Calculated properties

the reaction HCOOH* → COOH* + H* on Pt(111) by RPBE//rev-vdW-DF2 -> activation barrier from the adsorbed reactant 0.69 eV, energy of the transition state relative to the gas-phase reactant 0.73 eV
reaction Rh(C2H4)2(acac)* → Rh(C2H4)2* + acac* on Rh(111) precovered with 5.7 NH per nm², 1.57 nm² cell, acac: acetylacetonate by r2SCAN+rVV10//rev-vdW-DF2 (remark: the same calculation in rev-vdW-DF2 missed its lab check on clean surfaces' barriers; the barrier may be far too high, as the path may not begin at the reactant's lowest pose; the slab's lower magnetic state isn't used) -> activation barrier from the adsorbed reactant 0.61 eV
transfer of an H atom from adsorbed Mo((CH3)3CN)2(N(CH3)2)2 to the Mo(321) surface, giving Mo(CH3C(CH2)(CH3)N)((CH3)3CN)(N(CH3)2)2* + H*, with 5.4 Si atoms per nm² already adsorbed, 1.67 nm² cell by optB88-vdW//rev-vdW-DF2 (remark: the same calculation in rev-vdW-DF2 missed its lab check on clean surfaces' barriers) -> activation barrier from the adsorbed reactant 0.76 eV, energy of the transition state relative to the gas-phase reactant -2.17 eV
reaction Ir(CH2CHCHCH2)(Cp)* → Ir(CH2CHCHCH2)* + (Cp)* on Ir(211) precovered with 1.6 (Cp) per nm², 1.82 nm² cell by optB88-vdW//rev-vdW-DF2 (remark: the same calculation in rev-vdW-DF2 missed its lab check on clean surfaces' barriers; the barrier may be too high, as the path starts above the reactants' lowest state; DFT didn't follow the whole path) -> activation barrier from the adsorbed reactant 1.68 eV, energy of the transition state relative to the gas-phase reactant -2.17 eV
the reaction SiH3SiH2* → SiH3* + SiH2* on Ru/Si-terminated CsCl-type RuSi(110) precovered with 8.2 Si per nm², 0.97 nm² cell by RPBE//rev-vdW-DF2 (remark: the surface itself rearranges; an adsorbed state may be short-lived) -> activation barrier from the adsorbed reactant 0.57 eV
reaction Ti(N(CH3)2)3(Cp)* → Ti(N(CH3)2)3* + (Cp)* on Si-terminated C54-TiSi2(111) precovered with 3.3 N(CH3)2 per nm², 1.82 nm² cell by rev-vdW-DF2 (remark: this method missed its lab check on clean surfaces' barriers) -> activation barrier from the adsorbed reactant 2.41 eV, energy of the transition state relative to the gas-phase reactant 1.71 eV
H loss from NH2* to form NH* and H* on the Si-terminated (112) facet of tetragonal-phase MoSi2 already carrying 16.9 Si adatoms per nm², 1.24 nm² cell by r2SCAN+rVV10//rev-vdW-DF2 (remark: the same calculation in rev-vdW-DF2 missed its lab check on clean surfaces' barriers; the surface itself rearranges; the layer rearranges into a lower form than its reference; the layer has a lower arrangement that the search missed; counts from the reactant's rearranged layer) -> activation barrier from the adsorbed reactant 1.32 eV
H-transfer step from adsorbed PH3 to the Cu(111) surface, PH3* → PH2* + H* by rev-vdW-DF2 (remark: this method missed its lab check) -> activation barrier from the adsorbed reactant 0.61 eV, energy of the transition state relative to the gas-phase reactant -0.17 eV
adsorbed CH3CNC(CH2)CH2 → adsorbed CH3CNC(CH)CH2 + adsorbed H on θ-CuAl2(101) with Al/Cu termination by RPBE//rev-vdW-DF2 (remark: the surface itself rearranges) -> activation barrier from the adsorbed reactant 1.50 eV
CH3C(C)CH3(ads) → CH3C(C)CH2(ads) + H(ads) on Al-terminated D023-ZrAl3(110) by optB88-vdW//rev-vdW-DF2 (remark: the same calculation in rev-vdW-DF2 missed its lab check) -> activation barrier from the adsorbed reactant 1.29 eV
decomposition of SiHCl3* to SiHCl2* + Cl* over silicon-terminated CoSi2(111) with preadsorbed cobalt (5.4 atoms/nm²), 1.12 nm² cell by RPBE//rev-vdW-DF2 (remark: it may split as it lands; the program warned about an electronic state; DFT didn't follow the whole path; the reactant is unbound in this method, so this means little) -> activation barrier from the adsorbed reactant 0.24 eV
Si2Cl6* → SiCl2SiCl3* + Cl* step on Si-terminated TaSi2(10-12) at a CH3 precoverage of 6.5 nm⁻², 1.53 nm² cell by RPBE//rev-vdW-DF2 (remark: the surface itself rearranges; the barrier may be too low, as DFT didn't follow the whole path; the reactant is unbound in this method, so this means little) -> activation barrier from the adsorbed reactant 1.05 eV
Si2H6* → SiH3SiH2* + H* on Co/Si-terminated CoSi(100) with 1.3 iPr-amd per nm², 1.56 nm² cell, iPr-amd: N,N'-diisopropylacetamidinate by rev-vdW-DF2 (remark: this method missed its lab check on clean surfaces' barriers; it may split as it lands) -> activation barrier from the adsorbed reactant 0.46 eV
the reaction Ni(PF3)* → Ni* + PF3* on Al-terminated NiAl(100) by optB88-vdW//rev-vdW-DF2 (remark: the same calculation in rev-vdW-DF2 missed its lab check; only an estimate, as no saddle converged) -> activation barrier from the adsorbed reactant 1.13 eV
dissociation of adsorbed Hf(NH2)I4 into adsorbed Hf(NH2)I3 and I on the Hf/N-terminated HfN(100) surface by rev-vdW-DF2 (remark: this method missed its lab check) -> activation barrier from the adsorbed reactant 0.28 eV
the reaction Ru(EtCp)(dmpd)* → Ru(CH3C(CH2)CHC(CH2)CH2)(EtCp)* + H* on Ru(10-15) precovered with 5.9 NH per nm², 1.69 nm² cell, dmpd: 2,4-dimethylpentadienyl by optB88-vdW//rev-vdW-DF2 (remark: the same calculation in rev-vdW-DF2 missed its lab check on clean surfaces' barriers; the layer rearranges into a higher form than its reference, and a lower one may exist; the barrier may be far too high, as the path may not begin at the reactant's lowest pose; the search may have missed a lower arrangement of the layer) -> activation barrier from the adsorbed reactant 1.46 eV
SiBr2CH3(ads) → CH3(ads) + SiBr2(ads) on HfSi(210) (Si termination, cell axes b < c < a) by r2SCAN+rVV10//rev-vdW-DF2 (remark: the same calculation in rev-vdW-DF2 missed its lab check) -> activation barrier from the adsorbed reactant 1.52 eV
the reaction cyclo[CH(SiH)CHCHCHCH]* → (Cp)* + SiH* on Si/Ti-terminated Ti5Si3(0001) by optB88-vdW//rev-vdW-DF2 (remark: the same calculation in rev-vdW-DF2 missed its lab check; the program warned about an electronic state) -> activation barrier from the adsorbed reactant 0.22 eV
reaction AlCl3* → AlCl2* + Cl* on Al-terminated RuAl(100) precovered with 1.9 chd per nm², 1.61 nm² cell, chd: 1,3-cyclohexadiene by optB88-vdW//rev-vdW-DF2 (remark: the same calculation in rev-vdW-DF2 missed its lab check on clean surfaces' barriers; the saddle has no imaginary mode on a rigid slab) -> activation barrier from the adsorbed reactant 0.58 eV, energy of the transition state relative to the gas-phase reactant -2.18 eV
Cl atom transfer from adsorbed Ti(CH3)Cl3 to the Al-terminated Al3Ti(110) surface, leaving Ti(CH3)Cl2* by r2SCAN+rVV10//rev-vdW-DF2 (remark: the same calculation in rev-vdW-DF2 missed its lab check) -> activation barrier from the adsorbed reactant 0.62 eV, energy of the transition state relative to the gas-phase reactant -1.71 eV
reaction SiH3CH3* → CH3* + SiH3* on Ni-terminated δ-Ni2Si(100) (axes b < a < c) precovered with 2.9 PF3 per nm², 1.05 nm² cell by rev-vdW-DF2 (remark: this method missed its lab check on clean surfaces' barriers; it may split as it lands; the barrier may be too high, as the path starts above the reactants' lowest state; the layer rearranges into a higher form than its reference, and a lower one may exist) -> activation barrier from the adsorbed reactant 1.26 eV
Al(C2H5)3* → Al(C2H5)2* + C2H5* on C2H5-precovered (4.0 nm⁻²) Al/Rh-terminated RhAl(110), 1.01 nm² cell by r2SCAN+rVV10//rev-vdW-DF2 (remark: the same calculation in rev-vdW-DF2 missed its lab check on clean surfaces' barriers; it may split as it lands; the barrier may be too high, as the path starts above the reactants' lowest state; the layer rearranges into a higher form than its reference, and a lower one may exist; the saddle is mainly another motion than the bond's breaking) -> activation barrier from the adsorbed reactant 0.65 eV
reaction AlH3(N(CH3)3)* → AlH3* + N(CH3)3* on Al-terminated γ-TiAl(110) precovered with 8.8 Cl per nm², 1.37 nm² cell by optB88-vdW//rev-vdW-DF2 (remark: the same calculation in rev-vdW-DF2 missed its lab check on clean surfaces' barriers; the surface itself rearranges; the layer rearranges into a lower form than its reference; an adsorbed state may be short-lived; it may split as it lands; the layer has a lower arrangement that the search missed; counts from the reactant's rearranged layer; the search may have missed a lower arrangement of the layer; may include a further rebuilding of the surface; the layer is metastable; only an estimate, as no saddle converged) -> activation barrier from the adsorbed reactant 1.18 eV